compound & space group & case & method & result \\
\hline
ZrMoSe3Te & P3m1 & -0.8% biaxial strain in the (0001) plane & optB88-vdW & volume 24.7 Å3/atom \\
Si5C3Ge2 & I-4m2 & - & PET-MAD-S 1.6 (machine-learned potential) & B$_0$ 143 GPa \\